DFT results

- In3TeSeS, 2D form: DFT-LDA CBM depth below vacuum 4.41 eV
- SnCdBi4Te8, 2D form: HSE06@PBE (remark: doubtful) CBM depth below vacuum 4.96 eV
- ordered Mo0.75W0.25S2, 2D form, isotropic in-plane strain of +0.8%: DFT (PBEsol) CBM depth below vacuum 4.28 eV
- SiP, 2D form, isotropic in-plane strain of -1%: LAK CBM depth below vacuum 3.73 eV
- HfSSe, sheet: revTPSS CBM depth below vacuum 5.07 eV
- ordered WTe0.5Se1.5, 2D form: HSE06@PBE (remark: doubtful) CBM depth below vacuum 3.31 eV
- ordered W0.5Mo0.5S2, 2D form, uniaxially strained in-plane by -0.75%, normal to a shortest lattice vector: DFT (PBE) CBM depth below vacuum 3.96 eV
- BiSbTe3, 2D form: r2SCAN+D3(BJ) (remark: doubtful) CBM depth below vacuum 4.29 eV